Computed values

* Hf$_{3}$Zr$_{3}$N$_{4}$ (space group #8), -2% uniaxial strain along [001]: PET-OMat-S (machine-learned potential) elastic strain energy 5.188 meV atom⁻¹, uniaxial stress σ (positive in tension) -5.844 GPa
* BaSrMoWO$_{8}$ (space group #82): DFT (PBE) (remark: doubtful: it includes the strain energy of another functional's geometry) E$_{form}$ -2.63 eV per atom